HfO$_2$($\bar{1}$11) (monoclinic, hydroxylated, 2.3 terminal OH nm⁻² + 2.3 bridging OH nm⁻²), C atom (bonded to H, C and N; one of 2 alike) of intact adsorbed 1,3-dimethylimidazol-2-ylidene, adsorbate coverage of 0.76 per nm² by r2SCAN on r2SCAN+rVV10 geometries → Bader charge on C in the ground state 0.48 e, Bader atomic charge q(C) in the core-hole final state, hole charge counted -0.80 e, ΔN$_{Bader}$ of the adsorbate (core-hole state minus ground state, overestimates charge transfer) 0.13
Ru in P63/mmc, free-standing 2.99 nm thick (0001) film, 14 atomic layers, with 7.9 N atoms/nm² adsorbed in an ordered layer on the top face, 300 K, current along [11-20] by PBEsol on rescaled r2SCAN geometries (remark: not checked against measurements) → ballistic conductance per width G/W at -0.2 eV relative to the Fermi level 46.6 G₀/nm, ballistic conductance per width G/W at -0.1 eV relative to the Fermi level 48.2 G₀/nm, ballistic conductance per width G/W at +0.1 eV relative to the Fermi level 49.6 G₀/nm, ballistic conductance per width G/W at +0.2 eV relative to the Fermi level 51.2 G₀/nm
a-InGaZnO$_4$ at a low density of 5.24 g/cm³, Zn atom (neighbours O at 1.86, 1.94, 2.14 and 2.17 Å; H at 1.76 Å; nearest metal Zn at 2.87 Å; 1.76 Å from the defect) at interstitial H (charge 0; as H on metal; nearest metals Zn at 1.8 Å, Ga at 3.1 Å, Zn at 3.2 Å, In at 3.2 Å and In at 3.3 Å) by LAK on r2SCAN geometries (remark: a learned potential made the glass; the isotropic part lacks core polarization; this form is never the stable one in HSE06) → contact hyperfine coupling to the Zn-67 nucleus -93.0 MHz, smallest-magnitude principal value of the ⁶⁷Zn hyperfine tensor -73.0 MHz, intermediate-magnitude principal value of the ⁶⁷Zn hyperfine tensor -93.0 MHz, largest-magnitude principal component of the zinc-67 hyperfine interaction -114 MHz
3C-SiC, point defect Te$_{C}$, net charge +1, 1 unpaired e⁻, 1E20 defects/cc, free-carrier scattering omitted by PBEsol (partly with r2SCAN force constants) + T-matrix and Boltzmann transport (remark: the same calculation in r2SCAN missed its lab check on dopants that give free carriers; the defect's scattering is probably a little low; leaves out scattering by the defect's spin or reorientation; may not be converged in the phonon mesh) → lattice thermal conductivity κ$_L$ at 200 K 209 W/m-K, lattice thermal conductivity κ$_L$ at 400 K 136 W/m-K, lattice thermal conductivity κ$_L$ at 600 K 101 W/m-K
zincblende Ge$_{0.5}$Si$_{0.5}$ in F$\bar{4}$3m, cubic, point defect In$_{Ge}$, ordered structure, -1 charge state, defect concentration 1×10²⁰ cm⁻³, electron-phonon scattering neglected by PBEsol (partly with r2SCAN force constants) + T-matrix and Boltzmann transport (remark: the same calculation in r2SCAN missed its lab check on dopants that give free carriers; the real, disordered material conducts heat much less well) → lattice thermal conductivity κ$_L$ at 200 K 81.0 W/m-K, lattice thermal conductivity κ$_L$ at 400 K 43.5 W/m-K, lattice thermal conductivity κ$_L$ at 600 K 30.7 W/m-K
gaseous SiEtCl3, name: trichloro(ethyl)silane by PBE0-D3(BJ)//ωB97X-D3(BJ) (remark: this method's mean absolute error is over its lab check's limit) → adiabatic electron affinity EA_ad 0.37 eV
Y-substituted polar orthorhombic Hf$_{0.5}$Zr$_{0.5}$O$_2$ with Y on 6.25% of cation sites and 1.56% of the O sites vacant to compensate it, (111) film, +3% biaxial strain, Hf$_{15}$Zr$_{15}$Y$_2$O$_{63}$ SQS cell, homogeneous polarization switching with polar and spacer layers interchanged by HSE06 on r2SCAN+rVV10 geometries (remark: not checked against measurements; the band's highest image may be no saddle) → switching barrier E$_b$ 11.8 meV per formula unit
cyclo[C(CH2CH3)(SiH)CHCHCHCH] adsorbed on Si-terminated CoSi2(111) by r2SCAN+rVV10//rev-vdW-DF2 (remark: the same calculation in rev-vdW-DF2 missed its lab check) → E$_f$ [CH$_4$(g)/SiH$_4$(g)/H$_2$(g) reference] 6.57 eV
Li$_2$PdAl in F$\bar{4}$3m, cubic by LAK (remark: not checked against measurements) → ρ₀λ figure of merit in the constant-mean-free-path approximation 8.21 ×10⁻¹⁶ Ω m²
one Hf atom on free-standing monolayer h-BN with a divacancy, where it lands by r2SCAN+rVV10 → net Bader charge of Hf 1.61 e, local magnetic moment on the Hf atom from Hirshfeld partitioning 1.18 Bohr magnetons, net spin magnetization 2 Bohr magnetons, shortest Hf–N interatomic distance 2.01 Å, shortest Hf–B interatomic distance 2.42 Å
bare alpha-Al$_2$O$_3$ (0001), F atom (in F4W; bonded to W; one of 3 alike) of reacted WF6 (split into F4W (on Al and O) and 2 × F (on Al)), adsorbate coverage of 0.73 per nm² by r2SCAN+rVV10 (remark: other products may be lower) → bonded F–W distance 1.83 Å, vertical offset Δz from the highest non-H atom of the pre-adsorption surface 2.2 Å
uncovered (0001) face of cobalt, surface Co atom (bonded to 9 Co, and to Mo of the adsorbate; level with the adsorbate-free surface's top heavy atom) beside reacted MoO2Cl2 (split into ClMoO2 (on Co) and Cl (on Co)), adsorbate coverage of 1.19 per nm² by r2SCAN+rVV10 (remark: other products may be lower) → min. Co-Co bond distance 2.38 Å, longest Co–Co bond length 2.59 Å, d(Co–Mo_ads) 2.32 Å
HfSiO4 in I41/amd, F on O's site next to a vacancy of O, charge +1, atom: Si with 2 O at 1.65 Å and 1 F at 1.79 Å, 1.3 Å from the defect by HSE06 ΔSCF on r2SCAN geometries (remark: such values missed their lab check; the frozen core may make Si's shifts 10 to 20% too large) → Si 2p core-level binding energy shift from the defect-free crystal -0.03 eV
the gas-phase protolysis SiCl(CH3)3 + N2H4 → SiCl(CH3)2(NHNH2) + CH4 by ωB97X-D3(BJ) → r(Si–C) of the reacting bond in the first reactant 1.86 Å, first-reactant Mayer bond order for the Si–C bond that undergoes reaction 1.15, q$_{Hirshfeld}$(Si) in the first reactant 0.39 e, H–N bond length (reacting bond, second reactant) 1.02 Å, MBO(H–N) for the reacting bond in the second reactant 0.99
Ti$_2$CN in I4$_1$/amd, tetragonal, vacancy-mediated Al diffusion, ordered compound, not a random alloy, X_Ti–V_Ti pair (X = migrating atom) by PBEsol on r2SCAN geometries (remark: the same calculation in r2SCAN missed its lab check; diffusion in real samples may be far faster) → E$_a$ for diffusion, equilibrium c$_v$, vs. bulk Ti 10.38 eV
amorphous In-Ga-Zn oxide (In:Ga:Zn = 4:1:1), O atom (bonded to 3 In; 2.59 Å from the defect) at an O vacancy (charge +2; the missing O was bonded to 3 In and 1 Ga; nearest metals In at 2.2 Å, In at 2.4 Å, Ga at 2.6 Å, In at 2.8 Å and In at 3.8 Å) by LAK on r2SCAN geometries (remark: such values missed their lab check; a learned potential made the glass; the sign means little, as η is near 1) → electric quadrupole coupling constant C_Q of the O-17 nucleus -4.43 MHz
W on S's site beside a vacancy of S across the layer in free-standing monolayer 2H-WS2 by hybrid DFT (HSE06) (remark: such sites, shapes and spins missed their lab check) → total magnetic moment (spin only) in charge state +2 0.0 Bohr magnetons, total magnetic moment (spin only) in charge state +1 1 Bohr magnetons, total magnetic moment (spin only) in charge state 0 0.0 Bohr magnetons, total magnetic moment (spin only) in charge state -1 1 Bohr magnetons
monoclinic ZrO$_2$, H$_{i}$–F$_{i}$ pair, charge +1, C1 symmetry, local vibrational mode: the 2nd highest of 2, a bend or wag of H across its bond to O by HSE06 at r2SCAN's lattice → harmonic frequency 925 1/cm
bare GaN(10-10), Cl atom (bonded to Ga of the surface) of reacted BCl3 (split into BCl2 (on N) and Cl (on Ga)), coverage 1.01 per nm² by r2SCAN on r2SCAN+rVV10 geometries (remark: other products may be lower) → Bader charge on Cl in the ground state -0.64 e, Bader atomic charge q(Cl) in the core-hole final state, hole charge counted 0.08 e, ΔN$_{Bader}$ of the adsorbate (core-hole state minus ground state, overestimates charge transfer) 0.25
Al(CH$_3$)F(a) → Al(CH$_3$)(a) + F(a) on the Al-terminated (110) face of Al$_3$Ta by RPBE//rev-vdW-DF2 (remark: this method puts whole depositions too far uphill) → reaction energy relative to isolated adsorbed species, without coadsorbate interactions 0.62 eV
gaseous Hf(O)H, name: hydridooxohafnium by ωB97M-V//ωB97X-D3(BJ) → cation relaxation energy (E$_{rearranged}$ − E$_{neutral}$ geometry) -0.25 eV, negative-ion energy change on relaxing from the neutral's geometry -0.03 eV
alpha-GeTe in R3m, rhombohedral, point defect Nb$_{Ge}$ by DD-RSH-CAM (remark: spin-orbit coupling matters here, and is left out; less sure for a partly filled d or f shell; a charge may not be stable; this method missed its lab check) → transition level ε(+1/0) measured from the VBM 0.09 eV, transition level ε(+1/0) measured down from the CBM 0.46 eV
cubic In$_2$O$_3$, O$_{i}$–O$_{i}$ pair, charge -2, atom: O with 1 O at 1.50 Å and 2 In at 2.09 to 2.14 Å, part of the defect by PBEsol ΔSCF on r2SCAN geometries (remark: such values missed their lab check) → O 1s core-level binding energy shift from the defect-free crystal 0.89 eV
polar orthorhombic (Pca21) Hf$_{0.5}$Zr$_{0.5}$O$_2$, (111) film, 0% biaxial strain, Hf$_{16}$Zr$_{16}$O$_{64}$ SQS cell, homogeneous polarization switching with polar and spacer layers interchanged by DFT (PBEsol) (remark: the same calculation in r2SCAN+rVV10 missed its lab check; another path to the same state is lower; real films switch at far lower fields) → theoretical intrinsic coercivity from the steepest slope of the polarization-reversal path, forward 14.7 MV/cm, ideal coercive field from the steepest point of the switching energy profile, backward 14.3 MV/cm